- ScHO2 (space group R-3m): r²SCAN+D3(BJ) formation enthalpy -2.81 eV per atom; vs lab value: ScHO2 (orthorhombic): formation enthalpy -1093.3 kJ/mol, or -2.8328 eV/atom (298 K)
- LaAuGe (space group P6_3mc, #186): PBE (remark: doubtful) density of states within about 0.2 eV of the Fermi energy 0.218 states/eV per atom
- HfMoCN (space group P3m1), +3% biaxial strain in the (0001) plane: PBEsol cell parameter a 3.086 angstrom, cell parameter along the c axis 5.415 angstrom, density ρ 11.17 g/cc, mean nearest-neighbour (NN) spacing 2.211 angstrom, distance from molybdenum to the closest atom in its first coordination shell 2.173 angstrom, maximum first-shell bond length around molybdenum 2.218 angstrom
- EuPb6F12Br2 (space group P-6, #174): PBE+U cell parameter a 10.51 angstrom, cell parameter along the c axis 4.065 angstrom
- ordered Hf0.5Zr0.5NbO4 (space group C222, #21): AM05 calculated energy gap 0.00 eV
- cubic diamond (C): PBEsol electron band mass 0.39 m_e; vs lab value: electron mass 0.386 m_e (diamond, single crystal, conductivity, time-resolved cyclotron resonance)
- Co2GaAlO5 (space group P6_3/mmc, #194): PBE+U volume 11.0 Å³ per atom
- CuSe2O5 (space group C2/c, #15), (010) plane strained biaxially by +0.75%: r²SCAN+D3(BJ) (remark: not the ground state) maximum first-shell bond length around selenium 1.839 angstrom, strain perpendicular to the (010) plane -0.617 %
- ordered In0.5Al0.5P (space group P-4m2, #115), (001) plane strained biaxially by +0.8%: LDA (remark: without LO-TO splitting) maximum zone-center phonon frequency (no LO-TO splitting) 416 1/cm
- ordered W0.5Mo0.5S2 (space group Pm, #6), (001) plane strained biaxially by -0.5%: PBE+D3(BJ) (remark: doubtful) electron band mass 0.57 m_e
- HfFeGe (space group P-62m, #189): PBE magnetic moment 0.28 μ_B/atom
- ordered W0.5Mo0.5SSe (space group P3m1, #156): PBE+D3(BJ) volume 18.5 Å³ per atom
- Ta3W4Ag (space group Pm): revPBE density of states within about 0.2 eV of the Fermi energy 0.717 states/eV per atom
- Te2PbO6 (space group P2_1/c, #14): PBEsol directionally averaged hole effective mass (harmonic mean) 2.032 m_e
- LiAlPI (space group P63mc): PBEsol volume 25.8 Å³ per atom
- Ru3Co5 (space group Pmm2, #25): WC density of states within about 0.2 eV of the Fermi energy 1.201 states/eV per atom, spin polarization ratio near the Fermi energy -3.74 %, maximum atom-resolved spin moment 1.614 μ_B